amorphous In-Ga-Zn oxide (In:Ga:Zn = 1:3:6), Zn atom (neighbours O at 1.91, 1.93, 1.94 and 2.03 Å; H at 1.76 Å; nearest metal Zn at 2.98 Å; 1.76 Å from the defect) at interstitial H (charge 0; as H on metal; nearest metals Zn at 1.8 Å, Zn at 1.8 Å, Zn at 2.1 Å, Zn at 2.4 Å and Ga at 3.0 Å) / DFT (r2SCAN) (remark: a learned potential made the glass; the structure isn't a minimum in HSE06; the isotropic part lacks core polarization; this form is never the stable one in HSE06) / ⁶⁷Zn isotropic hyperfine parameter A_iso -43.2 MHz / zinc-67 principal hyperfine parameter A of smallest magnitude -22.5 MHz / ⁶⁷Zn hyperfine coupling Ayy (intermediate-magnitude principal value) -51.5 MHz / largest-magnitude ⁶⁷Zn A-tensor principal component -55.6 MHz
amorphous Ga-Zn-O with Ga:Zn = 1:5, Zn atom (neighbours O at 1.81, 1.86 and 2.03 Å; nearest metal Zn at 2.76 Å; 4.17 Å from the defect) at an O vacancy (charge +1; the missing O was bonded to 4 Zn; nearest metals Zn at 1.8 Å, Zn at 1.9 Å, Zn at 2.0 Å, Zn at 2.4 Å and Zn at 3.1 Å) / HSE06 on r2SCAN geometries (remark: not checked against measurements; a learned potential made the glass; the isotropic part lacks core polarization; this form is never the stable one in HSE06) / ⁶⁷Zn isotropic hyperfine parameter A_iso 19.8 MHz / zinc-67 principal hyperfine parameter A of smallest magnitude 19.4 MHz / ⁶⁷Zn hyperfine coupling Ayy (intermediate-magnitude principal value) 19.5 MHz / largest-magnitude ⁶⁷Zn A-tensor principal component 20.6 MHz
a-InGaZnO4 model prepared by cooling at 270 K/ps, Zn atom (neighbours O at 1.95, 1.97 and 1.98 Å; nearest metal Zn at 2.69 Å; 1.92 Å from the defect) at an O vacancy (charge +1; the missing O was bonded to 2 In and 2 Zn; nearest metals Zn at 1.9 Å, In at 2.2 Å, In at 2.3 Å, Zn at 2.5 Å and Zn at 3.2 Å) / HSE06 on r2SCAN geometries (remark: not checked against measurements; a learned potential made the glass; the isotropic part lacks core polarization; this form is never the stable one in HSE06) / ⁶⁷Zn isotropic hyperfine parameter A_iso 141 MHz / zinc-67 principal hyperfine parameter A of smallest magnitude 134 MHz / ⁶⁷Zn hyperfine coupling Ayy (intermediate-magnitude principal value) 135 MHz / largest-magnitude ⁶⁷Zn A-tensor principal component 154 MHz
amorphous Ga-Zn-O with Ga:Zn = 1:2, Zn atom (neighbours O at 1.89, 1.95 and 1.96 Å; nearest metal Ga at 2.94 Å; 3.89 Å from the defect) at an O vacancy (charge +1; the missing O was bonded to 1 Ga and 3 Zn; nearest metals Ga at 1.9 Å, Zn at 2.2 Å, Zn at 2.3 Å, Zn at 2.5 Å and Zn at 3.5 Å) / HSE06 on r2SCAN geometries (remark: not checked against measurements; a learned potential made the glass; it may ionize in a larger cell; the isotropic part lacks core polarization; this form is never the stable one in HSE06) / ⁶⁷Zn isotropic hyperfine parameter A_iso 24.6 MHz / zinc-67 principal hyperfine parameter A of smallest magnitude 23.9 MHz / ⁶⁷Zn hyperfine coupling Ayy (intermediate-magnitude principal value) 24.3 MHz / largest-magnitude ⁶⁷Zn A-tensor principal component 25.5 MHz
a-InGaZnO (In:Ga:Zn = 5:1:6), Zn atom (neighbours O at 1.94, 1.97 and 2.07 Å; H at 1.67 Å; nearest metal Zn at 2.65 Å; 1.67 Å from the defect) at interstitial H (charge 0; as H on metal; nearest metals Zn at 1.7 Å, Zn at 1.7 Å, In at 3.0 Å, Ga at 3.3 Å and Zn at 3.7 Å) / DFT (r2SCAN) (remark: a learned potential made the glass; the structure isn't a minimum in HSE06; the isotropic part lacks core polarization; this form is never the stable one in HSE06) / ⁶⁷Zn isotropic hyperfine parameter A_iso 5.3 MHz / zinc-67 principal hyperfine parameter A of smallest magnitude 3.6 MHz / ⁶⁷Zn hyperfine coupling Ayy (intermediate-magnitude principal value) -9.4 MHz / largest-magnitude ⁶⁷Zn A-tensor principal component 21.6 MHz
a-InGaZnO (In:Ga:Zn = 1:1:4), Zn atom (neighbours O at 1.92, 1.95 and 1.96 Å; nearest metal Ga at 2.70 Å; 1.92 Å from the defect) at an O vacancy (charge +1; the missing O was bonded to 1 In and 2 Zn; nearest metals Zn at 1.8 Å, In at 1.9 Å, Zn at 1.9 Å, Zn at 2.9 Å and In at 3.0 Å) / DFT (r2SCAN) (remark: not checked against measurements; a learned potential made the glass; the isotropic part lacks core polarization; this form is never the stable one in HSE06) / ⁶⁷Zn isotropic hyperfine parameter A_iso 38.0 MHz / zinc-67 principal hyperfine parameter A of smallest magnitude 29.5 MHz / ⁶⁷Zn hyperfine coupling Ayy (intermediate-magnitude principal value) 33.5 MHz / largest-magnitude ⁶⁷Zn A-tensor principal component 51.1 MHz
amorphous In-Zn oxide (In:Zn = 1:5), Zn atom (neighbours O at 1.86, 1.91, 1.98 and 2.09 Å; H at 1.81 Å; nearest metal In at 2.90 Å; 1.81 Å from the defect) at interstitial H (charge 0; as H on metal; nearest metals Zn at 1.8 Å, In at 2.0 Å, Zn at 2.8 Å, Zn at 2.9 Å and Zn at 3.0 Å) / HSE06 on r2SCAN geometries (remark: a learned potential made the glass; the structure isn't a minimum in HSE06; the isotropic part lacks core polarization; this form is never the stable one in HSE06) / ⁶⁷Zn isotropic hyperfine parameter A_iso -54.1 MHz / zinc-67 principal hyperfine parameter A of smallest magnitude -40.7 MHz / ⁶⁷Zn hyperfine coupling Ayy (intermediate-magnitude principal value) -54.9 MHz / largest-magnitude ⁶⁷Zn A-tensor principal component -66.6 MHz
amorphous In-Ga-Zn oxide (In:Ga:Zn = 3:1:2), Zn atom (neighbours O at 1.87, 1.91, 2.07 and 2.23 Å; H at 1.96 Å; nearest metal Zn at 2.88 Å; 1.96 Å from the defect) at an O vacancy holding two H (charge +1; as two H on metals; the missing O was bonded to 2 In, 1 Ga and 1 Zn; nearest metals In at 2.1 Å, In at 2.1 Å, Ga at 2.3 Å, Zn at 2.8 Å and Ga at 3.3 Å) / DFT (r2SCAN) (remark: a learned potential made the glass; the isotropic part lacks core polarization; this form is never the stable one in HSE06) / ⁶⁷Zn isotropic hyperfine parameter A_iso -45.3 MHz / zinc-67 principal hyperfine parameter A of smallest magnitude -37.9 MHz / ⁶⁷Zn hyperfine coupling Ayy (intermediate-magnitude principal value) -40.8 MHz / largest-magnitude ⁶⁷Zn A-tensor principal component -57.3 MHz